crystal & space group & method & result \\
\hline
Ga$_3$Pd$_4$Sm$_2$ & Cmce & PBEsol & resistivity ρ at 300 K 91 μΩ·cm \\
S$_5$Y$_4$ & I4/m & r²SCAN+rVV10 & shear modulus 49 GPa; elastic modulus 123 GPa \\
wurtzite lanthanum mononitride & - & HSE06 & a-axis lattice thermal conductivity at 300 K (BTE, HSE06) 33.90 W m⁻¹ K⁻¹; lattice contribution to the thermal conductivity along b at 300 K (Boltzmann transport, HSE06 hybrid functional) 33.90 W m⁻¹ K⁻¹; lattice thermal cond. κ$_{latt}$ ∥ c (T = 300 K, HSE06, Boltzmann eq.) 46.04 W m⁻¹ K⁻¹; mean free path above which phonons carry half of the heat at 300 K (Boltzmann transport, HSE06) 92.9 nm; average lattice thermal conductivity without isotope scattering at 300 K from the Boltzmann transport equation using HSE06 37.96 W m⁻¹ K⁻¹; relative contribution of four-phonon processes to the scattering of heat-carrying modes at 300 K, from the Boltzmann transport equation with HSE06 4.7 % \\
Cl$_6$HfMg & P$\bar{3}$1c & r²SCAN+U+rVV10 & r2SCAN+U phonon thermal conductivity in the a direction at 300 K from Boltzmann transport theory 2.45 W m⁻¹ K⁻¹; b-axis κ$_L$ at 300 K from the phonon BTE with r2SCAN+U 2.45 W m⁻¹ K⁻¹; r²SCAN+U Boltzmann transport lattice thermal conductivity κ$_{lat}$ along [001] at 300 K 0.69 W m⁻¹ K⁻¹; four-phonon contribution to the total scattering rate of heat-carrying phonons at 300 K (BTE, r2SCAN+U) 13.8 %; r2SCAN+U BTE phonon MFP at 50% thermal conductivity accumulation at 300 K 21.4 nm; average κ$_L$ at 300 K without isotope scattering (r2SCAN+U, phonon BTE) 1.88 W m⁻¹ K⁻¹ \\